First-principles data

HSE run on monoclinic HfO2 (space group No. 14), defect pair of a Ta-on-Hf substitution and a S-on-O substitution, charge 0, spin 1/2, on the O site with 3 Hf at a mean 2.08 Å, about C1 symmetry, nucleus: S with 1 Ta at 2.32 Å, 2 Hf at 2.38 to 2.53 Å and 1 O at 2.66 Å, part of the defect, 2.32 Å from the atom with the most spin (remark: the sign means little, as η is near 1) finished: quadrupole coupling eQVzz/h of ³³S = -6.68 MHz, field-gradient asymmetry η = 0.99